DFT results

Within r2SCAN+rVV10 shifted to the HSE06 gap, RbGaPaBr6 (P-31c) is found to have an index of refraction at 589 nm for light polarized perpendicular to the c-axis of 1.81 and a n_c(589 nm) of 1.75. Within r2SCAN+rVV10 shifted to the HSE06 gap, Nb3SI4Cl3 (P3m1, No. 156) is found to have an index of refraction at 589 nm for light polarized perpendicular to the c-axis of 2.81 and a n_c(589 nm) of 2.84. FrNiNbO2F4 (C2, No. 5) was studied in r2SCAN+U shifted to the HSE06 gap, where its n(589 nm) at 11° from c equals 1.71, its refractive index n_b at 589 nm equals 1.74 and its 589 nm refractive index along an indicatrix axis inclined at 34° to a equals 1.87. C10H26IKN2O6 (P-1, No. 2) was studied in r2SCAN+rVV10 shifted to the HSE06 gap, where its n(589 nm) at 44° from c equals 1.59, its n(589 nm) at 46° from c equals 1.64 and its 589 nm refractive index along an indicatrix axis inclined at 39° to a equals 1.68.